DFT results

* α-cristobalite SiO2(101) with 4.9 NH2 per nm², etch step (*O)3SiF + HCl(g) → (*O)2SiClF + *OH (HCl breaking the Si-O back bond), lateral cell size: 1.63 nm²: r2SCAN+rVV10 (remark: the surface is metastable, as it has a lower form) Si-Cl distance at the transition state (a bond that the reaction forms) 2.21 Å, O-H distance at the transition state (a bond that the reaction forms) 0.98 Å, Cl-H distance at the transition state (a bond that the reaction breaks) 2.21 Å, Si-O distance at the transition state (a bond that the reaction breaks) 1.93 Å
* Si(111) with one Cl bonded to every outermost Si atom, etch step Cl(g) → Cl (on the site's own Si), with the surface's Si-Si and Si-Si (the named bond) parted, and Si-Cl formed (the first reaction of Cl• near the Si-Si back bond of (*Si)2SiCl2; once the site has reacted with 1 Cl2), in-plane supercell area: 1.15 nm2: r2SCAN+rVV10 (remark: an adsorbed atom starts beneath the surface; includes the strain of a crowded layer) Si-Cl distance at the transition state (a bond that the reaction forms) 2.76 Å, lower bound on the transition state's imaginary frequency 210 cm-1